We ran r2SCAN+U on the (101̄1) surface plane of hexagonal FeInO₃ (a half-occupied layer of In termination above 2 O) and found that its calculated surface bandgap Eg is 1.49 eV.

When the (001) surface of TaNbO5 (P21/c) (ending in 2 O over Nb) is calculated with r²SCAN, the calculated surface bandgap Eg is 2.33 eV.

We ran r2SCAN+U on the (110) surface plane of brownmillerite Fe₂O₅Sr₂ (Ima2) (a half-occupied layer of Fe termination above SrO) and found that its calculated surface bandgap Eg is 1.09 eV.

When the (101̄0) surface plane of Ba₃HfO₉Sn₂ (P3̄m1) (a half-occupied layer of O termination above BaSnO, 2 O and BaHfO) is calculated with r²SCAN, the calculated surface bandgap Eg is 3.37 eV.

When the (010) surface plane of CaCuSSe₂Y (Cmcm) (Ca termination above 2 Se) is calculated with r²SCAN, the calculated surface bandgap Eg is 1.18 eV.

We ran r2SCAN+rVV10 on the (110) surface of rock-salt SrTe (Fm-3m) (ending in half a plane of SrTe over SrTe) and found that its calculated surface bandgap Eg is 2.08 eV.

We ran r²SCAN on the (102) surface plane of AlNbO₈Sr₄ (P2₁/c) (O termination above Nb) and found that its calculated surface bandgap Eg is 3.26 eV.

We ran r²SCAN on the (100) surface plane of Sr-åkermanite (MgO₇Si₂Sr₂) (O termination above Sr) and found that its calculated surface bandgap Eg is 3.79 eV.

When the (11̄1) surface plane of F₄MnSn (P1̄) (F termination above F and F) is calculated with r2SCAN+U, the calculated surface bandgap Eg is 3.24 eV.

We ran r²SCAN on the (210) surface plane of S₈SnV₄ (F4̄3m) (S termination above S (out of 3 S), V, 2 S (out of 3 S), V and Sn) and found that its calculated surface bandgap Eg is 0.24 eV.

We ran r2SCAN+rVV10 on the (001) surface plane of InSbSe₃ (Pnma) (Se termination above Sb) and found that its calculated surface bandgap Eg is 1.27 eV.

We ran r²SCAN on the (110) surface plane of FLaMoO₄ (C2/m) (a half-occupied layer of O termination above a half-occupied layer of O and Mo) and found that its calculated surface bandgap Eg is 3.68 eV.

We ran r2SCAN+U on the (010) surface plane of Cu₂Fe₂Ge₄O₁₃ (P2₁/m) (a half-occupied layer of Cu termination above Fe, 4 O, Ge₄O₅, 4 O, Fe, 2 Cu and Fe) and found that its calculated surface bandgap Eg is 1.56 eV.

When the (001) surface plane of hocartite (Ag₂FeS₄Sn) (a half-occupied layer of Ag termination above 2 S, pattern: 1 of 2 that end so) is calculated with r²SCAN, the calculated surface bandgap Eg is 0.68 eV.

We ran r²SCAN on the (210) surface plane of antiperovskite BiCa₃N (Pm3̄m) (a half-occupied layer of CaBi termination above Ca₂N) and found that its calculated surface bandgap Eg is 0.58 eV.

When the (010) surface plane of Ba₂N₅NbW (Cmc2₁) (a half-occupied layer of N termination above N and W) is calculated with r²SCAN, the calculated surface bandgap Eg is 1.83 eV.

We ran r²SCAN on the (101̄1) surface plane of CaIr₂P₂ (P3₂21) (a half-occupied layer of Ir termination above P) and found that its calculated surface bandgap Eg is 0.00 eV.

We ran r²SCAN on the (100) surface plane of Nowotny–Juza AsCdLi (a half-occupied layer of LiCd termination above As) and found that its calculated surface bandgap Eg is 0.44 eV.

We ran r²SCAN on the (010) surface plane of BeS₂Zn (Pna2₁) (S termination above ZnBe) and found that its calculated surface bandgap Eg is 3.91 eV.

We ran r²SCAN on the (10-1) surface of Ca3Ga2P4 (C2/c) (ending in Ga over CaP) and found that its calculated surface bandgap Eg is 1.31 eV.

We ran r²SCAN on the (001) surface plane of ordered Sr₀.₅Ca₀.₅O (I4₁/amd) (O termination above SrCa) and found that its calculated surface bandgap Eg is 3.06 eV.

When the (11-20) surface of Ba3GdInS6 (R-3c) (ending in 2 Ba over 2 S) is calculated with r2SCAN+rVV10, the calculated surface bandgap Eg is 2.73 eV.

We ran r2SCAN+U on the (101) surface plane of FFeO₃Sr₂ (P4/nmm) (a half-occupied layer of Fe₂O₂ termination above OF) and found that its calculated surface bandgap Eg is 2.26 eV.

We ran r2SCAN+rVV10 on the (101̄) surface plane of P₂Rb₃S₈Sm (P2₁) (Rb termination above S) (remark: 4f levels left out) and found that its calculated surface bandgap Eg is 2.41 eV.

When the (010) surface plane of NaNd₂O₆Os (P2₁/c) (O termination above O and Nd) is calculated with r²SCAN (remark: 4f levels left out), the calculated surface bandgap Eg is 1.21 eV.

When the (102) surface of ErZnAsO (P4/nmm) (ending in ZnO over As) is calculated with r²SCAN (remark: 4f levels left out), the calculated surface bandgap Eg is 1.12 eV.

We ran r²SCAN on the (11̄3) surface plane of Li₄O₅Te (P1̄) (Li4O5Te termination above Li4O5Te) and found that its calculated surface bandgap Eg is 1.22 eV.

When the (103) surface plane of S₃Sc₂ (Fddd) (S3Sc2 termination above S3Sc2) is calculated with r²SCAN, the calculated surface bandgap Eg is 1.38 eV.

When the (010) surface of Cd(H2PO3)2·H2O (P-1) (ending in H over O) is calculated with r2SCAN+rVV10, the calculated surface bandgap Eg is 5.60 eV.

When the (100) surface plane of Al₄BaO₇ (Pmn2₁) (a half-occupied layer of BaO termination above Al) is calculated with r²SCAN, the calculated surface bandgap Eg is 3.27 eV.

We ran r2SCAN+rVV10 on the (001) surface of Sr(XeF2)3(PF6)2 (C2/m) (ending in F over F (out of Xe2F), F2P, F, F, 2 F, 2 Xe (out of Xe2F), 2 F, Sr and 2 F) and found that its calculated surface bandgap Eg is 3.02 eV.

When the (100) surface plane of BeCd₄S₅ (I4̄) (S termination above Cd and Cd) is calculated with r²SCAN, the calculated surface bandgap Eg is 0.99 eV.